Q: What does r2SCAN meta-GGA give for K5AgI4 [I4/mmm]?
A: The net spin moment is 0.00 Bohr magnetons per atom.

Task: estimate the r2SCAN meta-GGA result for CoNiGa2 [P4/mmm].
Answer: net spin moment 0.22 Bohr magnetons per atom

Q: What does r2SCAN meta-GGA give for Nb3Te4 [P6_3/m, #176]?
A: The heat of formation is -0.56 eV atom⁻¹.

Task: estimate the r2SCAN meta-GGA result for Bi2HgO5 [Pbca, #61].
Answer: density ρ 9.46 g/cm^3, energy above the lowest-energy combination of other phases 50 meV atom⁻¹ and cohesive energy Ec 3.28 eV atom⁻¹

Task: estimate the r2SCAN meta-GGA result for K4Na2TeO6 [P21/c].
Answer: heat of formation -1.60 eV atom⁻¹

Q: What does diffusion Monte Carlo on cohesion (with LDA's fixed nodes) give for CaMg2Sb2 [P-3m1]?
A: The cohesive energy E_coh from diffusion quantum Monte Carlo is 2.87 eV atom⁻¹.

Q: What does r2SCAN+rVV10 give for BeIn2Te4(101) [I-4, #82]?
A: The γ_surf is 0.49 J m-2.

Q: What does r2SCAN meta-GGA give for Zr2Ti2N3 [R-3m]?
A: The density ρ is 6.17 g/cm^3, the energy above the lowest-energy combination of other phases is 63 meV atom⁻¹, the cohesive energy Ec is 6.71 eV atom⁻¹ and the D(EF) is 0.40 per eV per atom.